DFT results

An O atom (bonded to 2 In, 1 Ga and 1 Zn at 1.87 to 2.51 Å) in amorphous InGaZnO_x (In/Ga/Zn molar ratio 2/1/2) (non-defective cell, melt-quench realization 2) was studied in r2SCAN meta-GGA (remark: such values missed their lab check; a learned potential made the glass), where its ¹⁷O quadrupolar coupling constant C_Q equals -1.97 MHz and its asymmetry parameter of the nuclear quadrupole interaction equals 0.41. Within harmonic transition-state theory on rev-vdW-DF2, the reaction Ru(CH3C(O)CC(CH3)O)* → Ru* + CH3C(O)CC(CH3)O* on Ru/Si-terminated CsCl-type RuSi(110) (remark: this method missed its lab check on barriers; the saddle has no imaginary mode on a rigid slab) is found to have a log10 of the forward rate constant in s⁻¹ at 200 °C of 5.3, a log10 of the forward rate constant in s⁻¹ at 300 °C of 6.6, a log10 of the forward rate constant in s⁻¹ at 400 °C of 7.5 and a log10 of the reverse rate constant in s⁻¹ at 300 °C, per site at unit coverages of 11.4. An O atom (of a hydroxyl; neighbours Ga at 1.88 Å (which has 4 O), Ga at 2.08 Å (5 O); H at 0.977 Å; 0.98 Å from the defect) at interstitial H (charge +1; as a hydroxyl; nearest metals Ga at 2.4 Å, Ga at 2.5 Å, Ga at 2.5 Å, Ga at 2.7 Å and Ga at 2.8 Å) in amorphous Ga2O3 (1 eV broadening, energy scale calibrated to ZnO's measured peak) was studied in LAK with a full core hole on r²SCAN geometries (remark: such values missed their lab check; a learned potential made the glass), where its O K-edge XANES onset energy at σ = 0.25 Mb equals 533.78 eV, its center of gravity of the O K-edge absorption from 528 to 548 eV equals 539.63 eV and its photon energy hν of the single maximum in the O K-edge photoabsorption cross-section equals 538.5 eV. a w-AlN(0001) capacitor (Mo(111) electrodes, shorted, V = 0) (8 cation planes thick, bcc Mo strained to fit the film, abrupt single-domain model, planes counted from the interface that the polarization points away from) was studied in r²SCAN+rVV10 (remark: not checked against measurements; an electrode reconstructed), where its out-of-plane polar off-centering of cations relative to anions in cation plane 1 equals 0.58 angstrom, its out-of-plane polar off-centering of cations relative to anions in cation plane 2 equals 0.58 angstrom, its out-of-plane polar off-centering of cations relative to anions in cation plane 3 equals 0.59 angstrom, its out-of-plane polar off-centering of cations relative to anions in cation plane 4 equals 0.59 angstrom, its out-of-plane polar off-centering of cations relative to anions in cation plane 5 equals 0.59 angstrom and its out-of-plane polar off-centering of cations relative to anions in cation plane 6 equals 0.59 angstrom. transition state 2 of the aqueous-phase Si(OH)3-OSiH3 + HF reaction (Si–O scission, cluster model of SiO2) (1 further explicit water, etchant at 1 mol/L, associative path; at this point: 2 H transfers) was studied in B3LYP-D4/C-PCM, where its distance between the central Si and the leaving O equals 1.759 angstrom and its absolute value of the imaginary frequency equals 190 1/cm. the reaction [Hf(OH)4(H2O)2] + C2H4O3 ⇌ [Hf(C2H2O3)(OH)2(H2O)3] + H2O in aqueous solution (ligand, in any protonation state: glycolate) was studied in r²SCAN-D4/SMD//B3LYP-D4 with no outer waters (remark: not checked against measurements, and ωB97M-V/SMD's mean absolute error on binding constants is 8.1 log units), where its log K at 25 °C equals 5.7. Within DFT (PBEsol), antipolar orthorhombic (Pbca) HfO2 with Sm on 6.25% of the cation sites and compensating vacancies on 1.56% of the O sites (stress-free, one quasi-random Hf30Sm2O63 cell) (remark: not checked against measurements) is found to have an energy relative to the polar o-phase (Pca2_1) of -10.9 meV per formula unit. Within transition-state theory on rev-vdW-DF2//r²SCAN+rVV10, the reaction O-H* + HfCl4 → O-HfCl3* + HCl at a full inhibitor layer of acetic acid (bound by AcOH + OH* → C2H3O2* + H2O; 5.4 per nm²), less one molecule per cell, on amorphous Al2O3 surface with an OH density of 7.2 nm⁻² (1.11 nm² periodic slab, gas held at 10 Pa) (remark: not checked against measurements; one patch of a glass that a learned potential made; the reference layer relaxed to a lower form; the slab has a lower form; with estimated vibrations) is found to have an activation energy for reaction out of the adsorbed state from the Arrhenius equation at 250 °C of 1.90 eV, a log10 k_fwd (k_fwd in s⁻¹, adsorbed reactant) at 250 °C of -5.2 and a log10 of the reaction probability per impingement at T = 250 °C of -9.5. The reaction [C6H6N]* + Hf(OiPr)4 → OiPr* + [C6H6N]Hf(OiPr)3 (Hf(OiPr)4 = tetraisopropoxohafnium) at a full inhibitor layer of aniline (bound by aniline → C6H6N* + ½ H2; 5.4 per nm²) on bare Cu(111) (1.48 nm² cell) was studied in r²SCAN+rVV10 (remark: not checked against measurements; a surface atom is drawn up, over an unknown barrier), where its reaction energy before product desorption, relative to the separated reactants equals 1.13 eV and its reaction energy to the fully separated products, referenced to the separated reactants equals 2.64 eV. Within PBE0-D3(BJ)//ωB97X-D3(BJ), the gas-phase dissociative ionization e⁻ + GeH2(SMe2) → GeH2 + Me2S⁺ + 2 e⁻ (remark: not checked against measurements) is found to have an E_th (thermochemical, 0 K) of 9.54 eV. Within HSE06 on r²SCAN+rVV10 geometries, a (110) superlattice of perovskite SrTiO3 and CaHfO3 (1 and 1 cation planes in turn, stress-free, space group Ccc2) (remark: not checked against measurements) is found to have a calculated band gap of 4.7 eV. The reaction MoF6 → MoF5* + F* at a full inhibitor layer of acetic acid (bound by AcOH + OH* → C2H3O2* + H2O; 3.4 per nm²), less one molecule per cell, on amorphous SiO2 surface with an OH density of 4.1 nm⁻² (surface cell area 1.45 nm²) was studied in r²SCAN+rVV10 (remark: an unconfirmed saddle; one patch of a glass that a learned potential made; the slab has a lower form), where its transition-state Mo–O distance (reacting atoms) equals 1.91 angstrom, its transition-state F–Si distance (reacting atoms) equals 1.66 angstrom, its transition-state Mo–F distance (reacting atoms) equals 2.42 angstrom and its transition-state O–Si distance (reacting atoms) equals 2.50 angstrom. Within transition-state theory on r²SCAN-D4//PBE0-D3(BJ), the gas-phase reaction Pb(OMe)4 → PbH(OMe)3 + HCHO (remark: not checked against measurements) is found to have a log10(k∞/s⁻¹) at 200 °C of -4.9, a log10(k∞/s⁻¹) at 300 °C of -1.7 and a log10(k∞/s⁻¹) at 400 °C of 0.6. Within ωB97M-V//ωB97X-D3(BJ), the product complex of the gas-phase ligand exchange Pt(CH3)2(CO)2 + BH3 → PtH(CH3)(CO)2 + BH2CH3 (singlet) (remark: not checked against measurements) is found to have an enthalpy at 298 K with respect to the infinitely separated reactants of -94.7 kJ mol⁻¹. Within HSE06 hybrid DFT, Ga-site Re (Re_Ga) in rhombohedral ZnInGaO4 (IGZO) [R3m, No. 160] (atoms exchanged with reservoirs of the pure elements) (remark: a hybrid suits this metal reservoir poorly; not checked against measurements) is found to have a formation energy (charge 0, Fermi level at VBM) of 4.21 eV. one Co atom on a substrate-free 1H-MoSe2 single layer with an isolated Se vacancy in the upper atomic plane of Se (at the highest point of the minimum-energy path through the sheet) was studied in r²SCAN+rVV10, where its z (mid-plane of the sheet = 0) equals -1.07 angstrom, its QTAIM charge of Co equals 0.23 e, its μ_Co (Hirshfeld) equals 0.06 Bohr magnetons, its total magnetic moment equals 1 Bohr magnetons, its distance of closest approach between Co and Mo atoms equals 2.08 angstrom and its distance of closest approach between Co and Se atoms equals 2.23 angstrom. Bis(ethylbenzene)molybdenum adsorbed on a full inhibitor layer of aniline (bound by aniline → C6H6N* + ½ H2; 4.5 per nm²) on bare TiN(100) surface (1.78 nm² periodic slab, gas held at 10 Pa) was studied in transition-state theory on rev-vdW-DF2//r²SCAN+rVV10 (remark: not checked against measurements; a structure isn't fully relaxed; with estimated vibrations), where its base-10 logarithm of the equilibrium fractional coverage of the intact adsorbate at 250 °C, without reactions equals -9.3. the gas-phase ion-pair formation e⁻ + SnCl2(OtBu) → SnCl(OtBu)⁺ + Cl⁻ + e⁻ was studied in B2GP-PLYP-D3(BJ)//ωB97X-D3(BJ) (remark: not checked against measurements), where its E_th (thermochemical, 0 K) equals 7.29 eV. Within DD-PBE0 on HSE06 geometries, Ga-site Fe next to the H interstitial (Fe_Ga–H_i) in GaN (gallium mononitride) (+1 charge state, S = 5/2, near-C3v symmetry) is found to have a total iron spin population of 3.92 electrons, a total gallium spin population of 0.11 electrons, a total hydrogen spin population of 0.04 electrons and a total nitrogen spin population of 0.94 electrons. The Fe interstitial (Fe_i) in 4H-carborundum (4H polytype, charge 0, spin 1, about C3v symmetry, nucleus: Si with 4 C at 1.85 to 2.05 Å and 1 Fe at 2.21 Å, 2.21 Å from the atom with the most spin, mean of 3 alike) was studied in DD-PBE0 on HSE06 geometries (remark: the isotropic part lacks core polarization), where its ²⁹Si Fermi contact term equals 12.4 MHz and its b(²⁹Si) (A∥ = a + 2b) equals -1.85 MHz. The initial uptake of (2,4-dimethylpentadienyl)(ethylcyclopentadienyl)ruthenium after the inhibitor butanal (100 Pa; a layer with a one-molecule gap in each cell wherever it stays) on clean TiN(100) versus NH2/NH-terminated amorphous Si3N4 (4.3 and 4.3 nm⁻², respectively) (precursor pressure at the surface 10 Pa) was studied in transition-state theory on r²SCAN+rVV10 (no better than guessing on published processes) (remark: this method missed its lab check on sticking probabilities; first steps on ideal surfaces, not a film's selectivity; one patch of a glass that a learned potential made; the limits are for a further step that takes 1 s or no time; the slab has a lower form; this approach missed its lab check on selectivity; uptake on Si3N4 may be too low; uptake on TiN(100) may be too low), where its lower limit of log10 of the uptake rate on TiN(100) over that on Si3N4 at 150 °C equals -45.3 and its upper limit of log10 of the uptake rate on TiN(100) over that on Si3N4 at 150 °C equals -37.6. Within r²SCAN-D4//ωB97X-D3(BJ), the gas-phase dissociation GeF → Ge + F (remark: not checked against measurements; an atom's spin-orbit lowering may be too small) is found to have a BDE at 0 K of 5.33 eV. Within rev-vdW-DF2//r²SCAN+rVV10, the reaction PH3(g) → PH2* + H* (dissociative adsorption; PH2 goes to the Ga atom and H to the As atom) at two bonded surface atoms (bare Ga and bare As) on clean (110) face of In0.5Ga0.5As (1.46 nm² supercell) (remark: not checked against measurements; one random arrangement of the alloy) is found to have an adsorption energy prior to reaction, negative for binding of -0.61 eV and a reaction energy relative to the separated reactants of -0.36 eV. CHCHCHCHC adsorbed on an aluminum-terminated γ-TiAl(110) slab was studied in rev-vdW-DF2 (remark: this method missed its lab check), where its E_f (vs. CH4(g), H2(g)) equals 4.76 eV. Within HSE06 ΔSCF on r²SCAN+rVV10 geometries, an Al atom (in C2H6Al; bonded to 2 C, and to Si of the surface) of reacted AlHMe2 (inserted into a surface Si-Si bond) on (2×1)-reconstructed Si(100) surface with each dimer atom capped by one H (at a coverage of 0.85/nm²) (remark: its lab check passed, but had no case like this; its calibration, in a metal, may not carry over; other products may be lower) is found to have an Al 2p3/2 core ionization energy (relative to the vacuum level of the surface with no adsorbate, calibrated using one experimental peak) of 77.56 eV. The reaction NiI* + Cl* → Ni vacancy + NiClI(g) at a top Ni atom (originally bonded to 5 Cl) on NiCl2 (10-14) (1.44 nm² supercell) was studied in HSE06-D3(BJ)//r²SCAN+rVV10 (remark: not checked against measurements), where its energy required for desorption of the etch product equals 3.34 eV. Within B2GP-PLYP-D3(BJ)//ωB97X-D3(BJ), the ClF2 + F channel of gas-phase ClF3 dissociation (remark: not checked against measurements) is found to have a BDE at 0 K of 1.86 eV. Within r2SCAN meta-GGA, a Zn atom (neighbours O at 1.90, 2.09, 2.11 and 2.43 Å; H at 1.67 Å; nearest metal In at 2.94 Å; 1.67 Å from the defect) at an O vacancy holding one H (charge -1; as H on metal; the missing O was bonded to 1 In and 2 Ga; nearest metals Ga at 1.5 Å, Ga at 1.7 Å, In at 2.7 Å, Zn at 3.1 Å and In at 3.5 Å) in amorphous InGaZnO_x (In/Ga/Zn molar ratio 1/3/2) (remark: such values missed their lab check; a learned potential made the glass; metals trap two of the electrons, and in HSE06 such forms are almost never as stable as charge +1) is found to have a ⁶⁷Zn quadrupole coupling C_Q (eQV_zz/h) of -32.6 MHz and an asymmetry parameter of the nuclear quadrupole interaction of 0.37. an isolated pair of neutral Mg and Au atoms (lowest electronic state found, classical scattering by the repulsive part of the potential, Mg striking Au at rest, by laboratory energy) was studied in scalar-relativistic r²SCAN (remark: not checked against measurements), where its nuclear stopping cross section at 112 eV equals 86.4 eV Å², its nuclear stopping cross section at 337 eV equals 157 eV Å², its nuclear stopping cross section at 1123 eV equals 270 eV Å² and its nuclear stopping cross section at 3370 eV equals 406 eV Å². the process SnCl(g) + e⁻ → Sn(g) + Cl⁺(g) + 2e⁻ was studied in B2GP-PLYP-D3(BJ)//ωB97X-D3(BJ) (remark: not checked against measurements; an atom's spin-orbit lowering may be too small), where its E_th (thermochemical, 0 K) equals 16.74 eV. A freestanding 0.62 nm thick membrane with (001) surface orientation, made of orthorhombic ruthenium silicide (Ru2Si) [Pnma, No. 62] (10 atomic layers thick, terminated on each side by Si 0.24 Å above the next Ru plane before relaxation, current in the [100] direction at 300 K) was studied in PBEsol on rescaled r²SCAN geometries (remark: not checked against measurements), where its ballistic conductance divided by width (G_b/W) equals 5.15 G₀/nm, its ballistic conductance normalised to cross-sectional area equals 0.651 ×10¹⁵ S/m², its ratio of ballistic conductance per cross-sectional area to that of the bulk equals 1.26 and its conductivity ratio σ/σ_bulk assuming equal, constant relaxation times equals 1.51. Al-site Ta (Ta_Al) in AlSb (aluminium antimonide) (atoms exchanged with reservoirs of the pure elements) was studied in HSE06 hybrid DFT (remark: a hybrid suits this metal reservoir poorly; not checked against measurements), where its E_form (E_F at midgap) equals 2.95 eV, its energetically most favorable charge state, Fermi level halfway between VBM and CBM equals 0.00 e, its formation energy (charge +1, Fermi level at VBM) equals 2.61 eV, its formation energy (charge 0, Fermi level at VBM) equals 2.95 eV, its formation energy (charge -1, Fermi level at VBM) equals 4.57 eV and its formation energy (charge -2, Fermi level at VBM) equals 6.27 eV.